Calculated properties

GW (G0W0@PBE) predicts that InAl2Sb3 (space group P3m1, trigonal) (+1% uniaxial strain along [1-100]) has a calculated lowest direct bandgap of 0.891 eV.